First-principles data

SiO2/4H-SiC(1-100) stack, O atom (bonded to 2 Si at 1.63 to 1.64 Å with an angle of 157°; 2.2 Å from the defect's centre; 3.5 Å into the amorphous SiO2 from the interface) at an O vacancy (charge 0; 2.6 Å into the amorphous SiO2 from the interface) in a stack
functional: DFT-HSE06
remark: one small model of the interface
IAO-derived net atomic charge q(O) in the ground state: -0.92 e

amorphous ZrO2/amorphous Al2O3 heterostructure, O atom (bonded to 3 Zr at 2.12 to 2.25 Å; 2.8 Å from the defect's centre; 4.2 Å into the amorphous ZrO2 from the interface) at an O vacancy (charge 0; 5.5 Å into the amorphous ZrO2 from the interface) in a stack
functional: DFT-HSE06
remark: one small model of the interface
IAO-derived net atomic charge q(O) in the ground state: -0.87 e

amorphous HfO2/amorphous Al2O3 heterostructure, O atom (bonded to 3 Al at 1.74 to 2.01 Å; 4.7 Å from the defect's centre; 2.5 Å into the amorphous Al2O3 from the interface) at an O vacancy (charge 0; 0.1 Å into the amorphous Al2O3 from the interface) in a stack
functional: DFT-HSE06
remark: one small model of the interface; a lower structure may be missing
IAO-derived net atomic charge q(O) in the ground state: -0.91 e

SiO2 on Si(001) under 1.5% biaxial compression, O atom (bonded to 2 Si at 1.60 to 1.71 Å with an angle of 140°; 3.0 Å from the defect's centre; 1.8 Å into the amorphous SiO2 from the interface) at interstitial O (charge -1; spin moment 1 μB; 4.1 Å into the amorphous SiO2 from the interface) in a stack
functional: DFT-HSE06
remark: one small model of the interface; includes a wider rearrangement of the stack; atoms move off their sites; a lower structure may be missing
IAO-derived net atomic charge q(O) in the ground state: -0.94 e

amorphous Al2O3/amorphous InGa3Zn2O8 heterostructure, O atom (bonded to 2 Al at 1.70 to 1.81 Å with an angle of 156°; 4.7 Å from the defect's centre; 3.7 Å into the amorphous Al2O3 from the other interface) at an O vacancy (charge 0; 5.2 Å into the amorphous Al2O3 from the interface) in a stack
functional: DFT-HSE06
remark: one small model of the interface
IAO-derived net atomic charge q(O) in the ground state: -0.94 e

amorphous Al2O3/amorphous In3GaZn2O8 heterostructure, O atom (bonded to 1 Zn at 1.95 Å and 2 In at 2.05 to 2.19 Å; 2.8 Å from the defect's centre; 6.5 Å into the amorphous In3GaZn2O8 from the other interface) at Al on In's site with added H (charge +1; 6.9 Å into the amorphous In3GaZn2O8 from the interface) in a stack
functional: DFT-HSE06
remark: one small model of the interface
IAO-derived net atomic charge q(O) in the ground state: -0.97 e

amorphous Al2O3/amorphous SiO2 heterostructure, O atom (bonded to 3 Si at 1.76 to 1.78 Å; 4.3 Å from the defect's centre; 3.0 Å into the amorphous SiO2 from the interface) at an O vacancy (charge +2; 4.8 Å into the amorphous SiO2 from the interface) in a stack
functional: DFT-HSE06
remark: one small model of the interface; atoms move off their sites
IAO-derived net atomic charge q(O) in the ground state: -0.85 e

orthorhombic Hf0.5Zr0.5O2(100) on amorphous SiO2, O atom (bonded to 2 Si at 1.61 to 1.66 Å with an angle of 122°; 4.2 Å from the defect's centre; 1.6 Å into the amorphous SiO2 from the interface) at an O vacancy (charge +2; 0.4 Å into the orthorhombic Hf0.5Zr0.5O2 from the interface) in a stack
functional: DFT-HSE06
remark: one small model of the interface; the alloy is an ordered stand-in
IAO-derived net atomic charge q(O) in the ground state: -0.90 e

HfO2 (monoclinic, (001) orientation) on SiO2 (amorphous), O atom (bonded to 1 H at 0.97 Å and 2 Hf at 2.03 to 2.18 Å; bonded to the added H; 0.1 Å into the monoclinic HfO2 from the interface) at an O vacancy with added 2 H (charge +4; 0.5 Å into the amorphous SiO2 from the interface) in a stack
functional: DFT-HSE06
remark: one small model of the interface; atoms move off their sites; the passivant doesn't stay bonded at the defect
IAO-derived net atomic charge q(O) in the ground state: -0.73 e

amorphous Al2O3 on amorphous InGaZnO4, O atom (bonded to 1 Al at 1.79 Å, 1 Ga at 1.90 Å and 1 Zn at 1.97 Å; 4.3 Å from the defect's centre; 1.8 Å into the amorphous InGaZnO4 from the interface) at an O vacancy with added 2 Cl (charge 0; 0.4 Å into the amorphous InGaZnO4 from the interface) in a stack
functional: DFT-HSE06
remark: one small model of the interface; includes a wider rearrangement of the stack
IAO-derived net atomic charge q(O) in the ground state: -0.95 e

Al2O3 on the Ga-terminated GaSb(001) surface, O atom (bonded to 3 Al at 1.71 to 1.88 Å; 5.2 Å into the amorphous Al2O3 from the interface) in a stack
functional: DFT-HSE06
remark: one small model of the interface
IAO-derived net atomic charge q(O) in the ground state: -0.92 e

HfO2/SiO2 on Si0.5Ge0.5(001) strained to Si, O atom (bonded to 2 Si at 1.64 to 1.65 Å with an angle of 167°; 2.6 Å into the amorphous SiO2 from the Si0.5Ge0.5/SiO2 interface at the channel's lower face) in a stack
functional: DFT-HSE06
remark: one small model of the interface; the alloy is an ordered stand-in
IAO-derived net atomic charge q(O) in the ground state: -0.91 e